W interstitial in a-Zr<sub>2</sub>Al<sub>2</sub>O<sub>7</sub>, q = +3, ensemble mean over amorphous models, lowest-energy site in each by r²SCAN (remark: a learned potential made the glass) -> net Bader charge of W 2.04 e, net spin moment 1 μ_B
baddeleyite-type HfO<sub>2</sub>, C-for-O substitution adjacent to a W-for-Hf substitution (C<sub>O</sub>–W<sub>Hf</sub>), charge +2, on the O site with 3 Hf at 2.04 to 2.14 Å, atom: W with 1 C at 1.88 Å and 6 O at 1.99 to 2.14 Å, part of the defect by r²SCAN -> W Bader charge q (ground state) 2.52 e
ZrN (#225), substitutional W on the Zr site at the coherent (111) twin boundary with the mirror plane on the cation layer by r²SCAN -> tungsten Bader net charge at the nearest site to the fault plane 1.25 e, d<sub>min</sub>(W–X) at the site nearest the fault plane, X = any neighboring atom 2.27 angstrom, Bader charge of W far from the fault 1.37 e, nearest-neighbor distance of W far from the fault 2.274 angstrom, relaxation volume Ω<sub>rel</sub> in the bulk-like region distant from the fault -4.4 Å³
bare (110)-oriented tungsten surface, surface W atom (bonded to 10 W, and to Al of the adsorbate; level with the adsorbate-free surface's top heavy atom; one of 2 alike) beside the adsorbed product of the step AlHMe2 → AlMe2* + H*, coverage 0.88 × 10¹⁴ cm⁻² by r2SCAN on r2SCAN+rVV10 geometries (remark: the product may have lower forms) -> ground-state q<sub>Bader</sub>(W) -0.41 e, final-state Bader charge of W, including the core-hole charge -1.03 e, spread of initial-state W 4f7/2 binding-energy shifts over like sites (maximum minus minimum) 0.14 eV